Computed values

monoclinic Hg6MgZnS6Se2 (Cm, No. 8)
functional: PET-MAD-S 1.6 (machine-learned potential)
heat of formation: -0.5 eV per atom

monoclinic InGa2Al3As6 (Cm, No. 8), (010) face, 18.3 Å film
functional: PBEsol
EA: 4.3 eV

rock-salt HfC (Fm-3m), (001) surface, 11.4 Å film
functional: PBEsol
remark: doubtful: it includes the strain energy of another functional's geometry
specific surface energy: 1.9 J m⁻²
measured: HfC (phase not stated): mean surface energy 1.825 J/m² (1773 K, multiphase equilibrium)

trigonal Cd2Hg3Zn3S8 (P3m1, No. 156), Au substituting for Zn (site 2 of 3), 16.7% Au
functional: PBE+D4
remark: doubtful
total spin moment per cell: 0.000 μ_B
largest single-site spin moment (m_max): 0.000 μ_B